Q: What does ωB97M(2) with measured sublimation enthalpies give for the reaction Mo((CH3)3CN)2(N(CH3)2)2(g) + 6 H2(g) → Mo(s) + 2 CH3NCH2(g) + N2(g) + 8 CH4(g) (remark: the same calculation in ωB97M-V missed its lab check)?
A: The reaction enthalpy at 298 K is -3.51 eV.

Q: What does CCSD(T) with measured sublimation enthalpies give for the reaction Rh(MeCp)(chd)(g) + 9/4 (CH3)3CNH2(g) → Rh(s) + 75/8 C2H4(g) + 9/4 HCN(g) (chd: 1,3-cyclohexadiene)?
A: The reaction enthalpy at 298 K is 8.86 eV.

Q: What does ωB97M(2) with measured sublimation enthalpies give for the reaction 1/2 [RuF5]2(g) + 5/8 Si2H6(g) → Ru(s) + 5/4 SiF4(g) + 15/8 H2(g) (remark: the same calculation in ωB97M-V missed its lab check)?
A: The reaction enthalpy at 298 K is -11.30 eV.

Q: What does ωB97M-V with measured sublimation enthalpies give for the reaction IrCp(CO)2(g) + 1/2 chd(g) → Ir(s) + 1/2 C6H6(g) + CpH(g) + 2 CO(g) (chd: 1,3-cyclohexadiene) (remark: this method missed its lab check)?
A: The reaction enthalpy at 298 K is 0.59 eV.